DFT results

| crystal | case | method | remark | result |
|---|---|---|---|---|
| clean W(110) | reaction Hf(NMe2)4 → C8H23HfN4* + H* (by C-H scission; Hf(NMe2)4 = tetrakis(dimethylamido)hafnium) at a full inhibitor layer of butyltrihydroxysilane (bound by Si(nBu)(OH)3 → SiC4H11O3* + ½ H2; 5.4 per nm²), 1.48 nm² supercell | rev-vdW-DF2//r2SCAN+rVV10 | not checked against measurements; from a constrained structure, not a true saddle; includes a rearrangement of the surface; other bonds change too; the inhibitors move aside, over an unknown barrier | ETS relative to the separated reactants 8.16 eV; activation barrier relative to the adsorbed state 8.65 eV; change in transition-state energy on inhibition, inhibited minus uninhibited, most favourable site on each surface 11.20 eV |
| amorphous Si3N4 with surface densities of 4.3 NH2 and 4.3 NH per nm² | reaction N-H* + HfCl4 → N-HfCl3* + HCl at a full inhibitor layer of (3-aminopropyl)triethoxysilane (bound by APTES → SiC9H22NO3* + H*; 1.7 per nm²), 1.16 nm² supercell | HSE06-D3(BJ)//r2SCAN+rVV10 | not checked against measurements; its edge-sharing tetrahedra may be unusually reactive; one patch of a glass that a learned potential made; the reference layer relaxed to a lower form; the slab has a lower form | ETS relative to the separated reactants -0.70 eV; activation barrier relative to the adsorbed state 1.44 eV; change in transition-state energy on inhibition, inhibited minus uninhibited, most favourable site on each surface 0.80 eV |
| Mo(110)-(2×1)-O (0.5 ML, threefold hollow sites) | reaction Ru(tmm)(CO)3 → RuC6H6O2* + CO* (Ru(tmm)(CO)3 = tricarbonyl(trimethylenemethane)ruthenium) at a full inhibitor layer of butanethiol (bound by BuSH → C4H9S* + ½ H2; 5.0 per nm²), less one molecule per cell,, 1.82 nm² supercell | r2SCAN+rVV10 | not checked against measurements; a higher saddle may lie on the way; an unconfirmed saddle; the reference layer relaxed to a lower form | ETS relative to the separated reactants 1.69 eV; activation barrier relative to the adsorbed state 2.16 eV; change in transition-state energy on inhibition, inhibited minus uninhibited, most favourable site on each surface 2.15 eV |
| a-HfO2 with 6.7 F/nm² | reaction Ru(tmm)(CO)3 → Ru(tmm)(CO)2* + CO (Ru(tmm)(CO)3 = tricarbonyl(trimethylenemethane)ruthenium) at a full inhibitor layer of butanethiol (bound by BuSH + F* → C4H9S* + HF; 4.2 per nm²), 1.19 nm² supercell | r2SCAN+rVV10 | not checked against measurements; a higher saddle may lie on the way; a surface atom is drawn up, over an unknown barrier; an unconfirmed saddle; one patch of a glass that a learned potential made; the slab has a lower form | ETS relative to the separated reactants 2.48 eV; activation barrier relative to the adsorbed state 3.17 eV; change in transition-state energy on inhibition, inhibited minus uninhibited, most favourable site on each surface 1.85 eV |
| pristine (100) surface of TiN | reaction Ru(cymene)(chd) → Ru(cymene)* + chd* (Ru(cymene)(chd) = (1,3-cyclohexadiene)(p-cymene)ruthenium) at a full inhibitor layer of butanethiol (bound by BuSH → C4H9S* + ½ H2; 5.6 per nm²), 1.78 nm² supercell | optB88-vdW//r2SCAN+rVV10 | not checked against measurements; a structure isn't fully relaxed; a surface atom is drawn up, over an unknown barrier; its electronic state is in doubt; the inhibitors move aside, over an unknown barrier; the reference layer relaxed to a lower form; the top may be a constrained point on the way into the layer | ETS relative to the separated reactants 8.22 eV |
| clean Cu(111) | reaction Ru(chd)(CO)3 → Ru(CO)3* + chd* (Ru(chd)(CO)3 = tricarbonyl(1,3-cyclohexadiene)ruthenium) at a full inhibitor layer of pyridine (bound by pyridine → C5H4N* + ½ H2; 4.7 per nm²), 1.48 nm² supercell | r2SCAN+rVV10 | not checked against measurements; a surface atom is drawn up, over an unknown barrier; from a constrained structure, not a true saddle | ETS relative to the separated reactants 3.25 eV; activation barrier relative to the adsorbed state 3.70 eV; change in transition-state energy on inhibition, inhibited minus uninhibited, most favourable site on each surface 4.33 eV |
| hydroxyl-covered wurtzite ZnO(0001) (bridging OH coverage 5.6 nm⁻²) | reaction O-H* + Ru(EtCp)2 → O-Ru(EtCp)* + EtCpH (Ru(EtCp)2 = bis(ethylcyclopentadienyl)ruthenium) at a full inhibitor layer of aniline (bound by aniline + OH* → C6H6N* + H2O; 4.9 per nm²), less one molecule per cell,, 1.44 nm² supercell | r2SCAN+rVV10 | not checked against measurements; from a constrained structure, not a true saddle; the polar slab has an unscreened field | ETS relative to the separated reactants 5.11 eV; activation barrier relative to the adsorbed state 5.84 eV; change in transition-state energy on inhibition, inhibited minus uninhibited, most favourable site on each surface 4.36 eV |
| Ru(0001), with a quarter layer of O in hcp hollows (2×2) | reaction Hf(NMe2)4 → C8H23HfN4* + H* (by C-H scission, on the surface's metal atoms; Hf(NMe2)4 = tetrakis(dimethylamido)hafnium) at a full inhibitor layer of aniline (bound by aniline → C6H6N* + ½ H2; 4.0 per nm²), less one molecule per cell,, 1.76 nm² cell | rev-vdW-DF2//r2SCAN+rVV10 | not checked against measurements | ETS relative to the separated reactants 0.05 eV; activation barrier relative to the adsorbed state 0.96 eV; change in transition-state energy on inhibition, inhibited minus uninhibited, most favourable site on each surface 1.97 eV; E(adsorbed products) − E(separated reactants) -0.09 eV |
| w-CoO(0001) with a bridging OH density of 5.7 × 10¹⁴ cm⁻² (Co native oxide model) | reaction HfCl4 → HfCl3* + Cl* at a full inhibitor layer of (dimethylamino)trimethylsilane (bound by SiMe3(NMe2) + H* → SiC3H9* + C2H7N; 2.8 per nm²), 1.40 nm² supercell | HSE06-D3(BJ)//r2SCAN+rVV10 | not checked against measurements | ETS relative to the separated reactants 0.94 eV; activation barrier relative to the adsorbed state 1.39 eV; change in transition-state energy on inhibition, inhibited minus uninhibited, most favourable site on each surface 3.91 eV |
| amorphous SiO2 with 4.1 OH per 100 Å² of surface | reaction O-H* + Ru(tmm)(CO)3 → O-Ru(CO)3(tmm·H)* (Ru(tmm)(CO)3 = tricarbonyl(trimethylenemethane)ruthenium) at a full inhibitor layer of (dimethylamino)dimethyl(3,3,3-trifluoropropyl)silane (bound by SiMe2(C2H4CF3)(NMe2) + H* → SiC5H10F3* + C2H7N; 2.1 per nm²), less one molecule per cell,, 1.45 nm² supercell | HSE06-D3(BJ)//r2SCAN+rVV10 | not checked against measurements; one patch of a glass that a learned potential made; the slab has a lower form | ETS relative to the separated reactants 0.73 eV; activation barrier relative to the adsorbed state 1.48 eV; change in transition-state energy on inhibition, inhibited minus uninhibited, most favourable site on each surface 0.61 eV; E(adsorbed products) − E(separated reactants) -0.57 eV |
| distorted bare cubic TaN(100) surface | reaction [C2H6N]* + HfCl4 → Cl* + [C2H6N]HfCl3 at a full inhibitor layer of bis(dimethylamino)dimethylsilane (bound by SiMe2(NMe2)2 → SiC4H12N* + C2H6N*; 1.3 per nm²), 1.54 nm² supercell | optB88-vdW//r2SCAN+rVV10 | not checked against measurements; from a constrained structure, not a true saddle; its electronic state is in doubt; the ideal slab's distortion is peculiar to this cell; the true top may be higher | ETS relative to the separated reactants -0.33 eV; activation barrier relative to the adsorbed state 1.20 eV |
| amorphous Al2O3 with 7.2 OH per 100 Å² of surface | reaction O-[C3H9Si]* + InMe3 → O-InMe2* + [C3H9Si]Me (InMe3 = trimethylindium) at a full inhibitor layer of (dimethylamino)trimethylsilane (bound by SiMe3(NMe2) + H* → SiC3H9* + C2H7N; 2.7 per nm²), 1.11 nm² supercell | r2SCAN+rVV10 | not checked against measurements; one patch of a glass that a learned potential made; the slab has a lower form | ETS relative to the separated reactants 1.08 eV; activation barrier relative to the adsorbed state 1.78 eV; E(adsorbed products) − E(separated reactants) -0.18 eV; reaction energy including product desorption, relative to the separated reactants 0.36 eV |
| hydroxylated m-ZrO2(-111) slab carrying 4.5 bridging OH per nm² | reaction Zr(NMe2)4 → Zr(NMe2)4* (between the inhibitors; Zr(NMe2)4 = tetrakis(dimethylamido)zirconium) at a full inhibitor layer of butanethiol (bound by BuSH + OH* → C4H9S* + H2O; 3.0 per nm²), less one molecule per cell,, 1.33 nm² supercell | optB88-vdW//r2SCAN+rVV10 | not checked against measurements; a lower path may exist; the top may be a constrained point on the way into the layer | ETS relative to the separated reactants -0.99 eV; activation barrier relative to the adsorbed state 0.63 eV |
| amorphous MoO3 with 4.1 × 10¹⁴ OH/cm² (model of Mo native oxide) | reaction O-H* + HfCl4 → O-HfCl3* + HCl at a full inhibitor layer of bis(dimethylamino)dimethylsilane (bound by SiMe2(NMe2)2 + H* → SiC4H12N* + C2H7N; 2.0 per nm²), less one molecule per cell,, 1.46 nm² supercell | rev-vdW-DF2//r2SCAN+rVV10 | not checked against measurements; an unconfirmed saddle; one patch of a glass that a learned potential made | ETS relative to the separated reactants -0.56 eV; activation barrier relative to the adsorbed state 0.45 eV; change in transition-state energy on inhibition, inhibited minus uninhibited, most favourable site on each surface -0.07 eV |
| amorphous WO3 with 4.1 OH/nm² (model of the native oxide on W) | reaction MoCl5 → MoCl4* + Cl* at a full inhibitor layer of acetic acid (bound by AcOH + OH* → C2H3O2* + H2O; 3.4 per nm²), less one molecule per cell,, 1.46 nm² supercell | HSE06-D3(BJ)//r2SCAN+rVV10 | not checked against measurements; a higher saddle may lie on the way; an unconfirmed saddle; one patch of a glass that a learned potential made | ETS relative to the separated reactants -0.59 eV; activation barrier relative to the adsorbed state 0.63 eV; change in transition-state energy on inhibition, inhibited minus uninhibited, most favourable site on each surface 0.36 eV |